First-principles data

r2SCAN+rVV10 run on model SiOCH: methylated a-SiO2, 2.8 Si-CH3 nm⁻², 1.4 OH nm⁻², butanal adsorbed, supercell area of 1.45 nm² (remark: not checked against measurements; one patch of a glass that a learned potential made; the slab may have a lower form) finished: molecular ΔE_ads (negative for binding) = -0.84 eV